First-principles data

Task: estimate the PBEsol result for trigonal Zr₂CB in P3̄m1 (constrained to the Zr₂CN lattice).
Answer: phonon contribution to the basal-plane electrical resistivity at room temperature 30.74 μΩ·cm, phonon contribution to the c-axis resistivity at room temperature 11.92 μΩ·cm, electron-phonon interaction constant lambda 0.453 and electronic mean free path at room temperature 5.894 nm

Q: What does r2SCAN give for trigonal TiRhAl₂ in P3m1 (remark: doubtful)?
A: The phonon contribution to the basal-plane electrical resistivity at room temperature is 93.61 μΩ·cm, the phonon contribution to the c-axis resistivity at room temperature is 209.2 μΩ·cm, the electron-phonon interaction constant lambda is 1.410 and the electronic mean free path at room temperature is 1.123 nm.

Task: estimate the PBEsol result for ε-HfH₂ ((001) plane strained biaxially by +1.6%, remaining dimensions unchanged).
Answer: phonon contribution to the basal-plane electrical resistivity at room temperature 11.92 μΩ·cm, phonon contribution to the c-axis resistivity at room temperature 11.97 μΩ·cm, electron-phonon interaction constant lambda 0.195 and electronic mean free path at room temperature 17.48 nm

Q: What does PBEsol give for tetragonal TiS in P4/nmm?
A: The phonon contribution to the basal-plane electrical resistivity at room temperature is 29.67 μΩ·cm, the phonon contribution to the c-axis resistivity at room temperature is 220.6 μΩ·cm and the electronic mean free path at room temperature is 2.339 nm.

Q: What does PBEsol give for hexagonal YAgSn in P6₃mc (remark: doubtful)?
A: The phonon contribution to the basal-plane electrical resistivity at room temperature is 21.19 μΩ·cm, the phonon contribution to the c-axis resistivity at room temperature is 59.88 μΩ·cm, the electron-phonon interaction constant lambda is 0.087 and the electronic mean free path at room temperature is 25.21 nm.

Task: estimate the PBEsol result for hexagonal close-packed Zn (-1.2% equibiaxial strain in (0001)).
Answer: phonon contribution to the basal-plane electrical resistivity at room temperature 4.674 μΩ·cm, phonon contribution to the c-axis resistivity at room temperature 4.920 μΩ·cm, electron-phonon interaction constant lambda 0.342 and electronic mean free path at room temperature 20.88 nm
In experiments on unstrained Zn (P63/mmc), the resistivity is 5.89 μΩ cm (single crystal, in the basal plane, 293 K). In experiments on unstrained Zn (hcp, P63/mmc), the electron–phonon coupling constant is 0.38. In experiments on unstrained Zn (hexagonal, P63/mmc), the resistivity is 6.1 μΩ cm (single crystal, along c, 298 K).

Task: estimate the PBEsol result for HfZrNb2N4 in P-6m2 (on the lattice of HfTaNb2N4).
Answer: phonon contribution to the basal-plane electrical resistivity at room temperature 26.91 μΩ·cm, phonon contribution to the c-axis resistivity at room temperature 15.24 μΩ·cm, electron-phonon interaction constant lambda 0.381 and electronic mean free path at room temperature 6.996 nm

Task: estimate the r2SCAN result for α-Hf.
Answer: phonon contribution to the basal-plane electrical resistivity at room temperature 27.92 μΩ·cm, phonon contribution to the c-axis resistivity at room temperature 26.55 μΩ·cm, electron-phonon interaction constant lambda 0.384 and electronic mean free path at room temperature 5.522 nm
Experiment gives it a resistivity of 32 μΩ cm (hexagonal, single crystal, in the basal plane, 273 K), a resistivity of 32.7 μΩ cm (hexagonal, single crystal, along c, 273 K) and an electron–phonon coupling constant of 0.34 (by McMillan's formula, from Tc and Debye temperature, mu* = 0.13).

Task: estimate the PBEsol result for trigonal LaAl₂Ge₂ in P3̄m1 (+2% strain along the [0001] axis, no transverse cell relaxation).
Answer: phonon contribution to the basal-plane electrical resistivity at room temperature 17.26 μΩ·cm, phonon contribution to the c-axis resistivity at room temperature 82.08 μΩ·cm, electron-phonon interaction constant lambda 0.354 and electronic mean free path at room temperature 7.812 nm

Task: estimate the PBEsol result for hcp Mg in P6₃/mmc (-1.5% equibiaxial strain in (0001)).
Answer: phonon contribution to the basal-plane electrical resistivity at room temperature 4.065 μΩ·cm, phonon contribution to the c-axis resistivity at room temperature 3.100 μΩ·cm, electron-phonon interaction constant lambda 0.236 and electronic mean free path at room temperature 26.80 nm
Measurements on unstrained Mg (P63/mmc) find a resistivity of 3.94 μΩ cm (single crystal, along c, 300 K) and an electron–phonon coupling constant of 0.35. Measurements on unstrained Mg (hcp, P63/mmc) find a resistivity of 4.5 μΩ cm (in the basal plane, 293 K).

Task: estimate the PBEsol result for NiAs-type SnCu in P63/mmc (-1.2% biaxial strain in the (0001) plane).
Answer: phonon contribution to the basal-plane electrical resistivity at room temperature 4.813 μΩ·cm, phonon contribution to the c-axis resistivity at room temperature 6.398 μΩ·cm, electron-phonon interaction constant lambda 0.307 and electronic mean free path at room temperature 17.75 nm

Q: What does PBEsol give for Nb2CSn MAX phase in P63/mmc?
A: The phonon contribution to the basal-plane electrical resistivity at room temperature is 12.18 μΩ·cm, the phonon contribution to the c-axis resistivity at room temperature is 25.61 μΩ·cm, the electron-phonon interaction constant lambda is 0.403 and the electronic mean free path at room temperature is 7.809 nm.
Measurements on it find a resistivity of 57.7 μΩ cm (211 MAX phase, 300 K) and a resistivity of 58 μΩ cm (300 K).

Task: estimate the r2SCAN result for trigonal TaHfC₂ in P3̄m1 (constrained to the TaNbC₂ lattice).
Answer: phonon contribution to the basal-plane electrical resistivity at room temperature 29.71 μΩ·cm, phonon contribution to the c-axis resistivity at room temperature 21.41 μΩ·cm, electron-phonon interaction constant lambda 0.662 and electronic mean free path at room temperature 5.184 nm

Task: estimate the PBEsol result for L10 PdZn.
Answer: phonon contribution to the basal-plane electrical resistivity at room temperature 4.821 μΩ·cm, phonon contribution to the c-axis resistivity at room temperature 2.643 μΩ·cm, electron-phonon interaction constant lambda 0.166 and electronic mean free path at room temperature 31.54 nm

Q: What does PBEsol give for hexagonal HfB₂ (-0.8% uniaxial strain parallel to [0001])?
A: The phonon contribution to the basal-plane electrical resistivity at room temperature is 4.318 μΩ·cm, the phonon contribution to the c-axis resistivity at room temperature is 5.369 μΩ·cm, the electron-phonon interaction constant lambda is 0.120 and the electronic mean free path at room temperature is 50.20 nm.
Measurements on unstrained HfB2 (P6/mmm) find a resistivity of 10 μΩ cm. Measurements on unstrained HfB2 (hexagonal, P6/mmm) find a resistivity of 8.8 μΩ cm (298 K).

Q: What does r2SCAN give for trigonal HfTa₂C₃ in P3̄m1?
A: The phonon contribution to the basal-plane electrical resistivity at room temperature is 20.76 μΩ·cm, the phonon contribution to the c-axis resistivity at room temperature is 21.09 μΩ·cm, the electron-phonon interaction constant lambda is 0.660 and the electronic mean free path at room temperature is 5.490 nm.